First-principles data

Crystal, Space group, Functional, Volume [Å³/atom]
ordered Cs0.5Na0.5SnF3, "P6_3mc, No. 186", DFT-r2SCAN, 24